Simulation summary

stannite Cu2SiTe4Zn, +2.4% biaxial strain in the (100) plane by HISS+SOC → theoretical E_g (direct) 1.237 eV, total energy per atom referenced to zero strain 6.963 meV atom⁻¹, mean in-plane stress σ_∥ (positive = tensile) 1.704 GPa [measured: unstrained Cu2SiTe4Zn (stannite, I-42m): band gap = 1.47 eV (300 K, direct)]
Au2ZnSiS4 (I-42m) by HSE06 hybrid DFT → theoretical E_g (direct) 1.456 eV, harmonic mean of the directional hole effective masses 0.422 m0
SrCaGe (F-43m), on the lattice of SrCaSi by HSE06 hybrid DFT → theoretical E_g (direct) 0.908 eV
F2O (#141), at 0.5 GPa by HSE06+D3 → theoretical E_g (direct) 6.028 eV
AlPSi (#160), +2.25% biaxial strain in the (11-20) plane by PBEsol0 → theoretical E_g (direct) 3.140 eV
sinoite (N2OSi2) by HSE06 hybrid DFT → theoretical E_g (direct) 6.642 eV
Mg2O4Sn (#12) by r2SCAN+D3(BJ) → theoretical E_g (direct) 3.570 eV
ordered Sn0.75Ge0.25S0.5Se1.5 (#156), +0.8% biaxial strain in the (0001) plane by r2SCANh → theoretical E_g (direct) 1.175 eV
ZrNI (P4/nmm) by r2SCAN+D3(BJ) → theoretical E_g (direct) 2.153 eV
Bi2Te3 (#167) by r2SCAN+D4 → theoretical E_g (direct) 0.876 eV [measured: Bi2Te3 (R-3m): smallest direct gap = 0.18 eV]
BiCl6Ga (#149) by MN12-SX → theoretical E_g (direct) 4.713 eV
C2N2PbS2 (#2) by DFT-LDA → theoretical E_g (direct) 2.801 eV
ordered Rb0.5Na0.5CdP (#99) by r2SCAN+D4 → theoretical E_g (direct) 0.686 eV
NbOCl2Br (C2/m) by DD-RSH-CAM → theoretical E_g (direct) 4.049 eV
BeCs2O2 (#139) by HSE06 hybrid DFT → theoretical E_g (direct) 4.264 eV
GeSe6Sn2 (#12) by optB88-vdW → theoretical E_g (direct) 0.326 eV
CSn (#156), +1.6% biaxial strain in the (0001) plane by HSE06 hybrid DFT → theoretical E_g (direct) 1.426 eV
ordered In0.6Ga0.4As0.2Sb0.8 (#160), -2.25% uniaxial strain along [0001] by HSE06 hybrid DFT → theoretical E_g (direct) 0.241 eV, total energy per atom referenced to zero strain 4.648 meV atom⁻¹, uniaxial normal stress (compression negative) -2.156 GPa
ordered Mg0.6Hg0.4Te (#160), at 4 GPa by HSE06 hybrid DFT → theoretical E_g (direct) 1.452 eV
AlInO3 (#160), +0.5% uniaxial strain along [11-20] by HSE06 hybrid DFT → theoretical E_g (direct) 4.141 eV
Cd2HgTe3 (#44) by DD-r2SCANH → theoretical E_g (direct) 1.068 eV
Sc2In2AlN5 (R-3m) by DD-PBE0 → theoretical E_g (direct) 2.861 eV
IrSb3 (Im-3) by r2SCAN meta-GGA → theoretical E_g (direct) 0.358 eV
AuK3Se2 (#167) by HSE06 hybrid DFT → theoretical E_g (direct) 3.218 eV